{"formula": "ordered Hf0.5Ti0.5Zr2N", "sg": "No. 12", "xc": "OFR2", "remark": "doubtful: it includes the strain energy of another functional's geometry", "formation energy referenced to the Immm phases of HfZr2N and TiZr2N [meV atom⁻¹]": 8.821}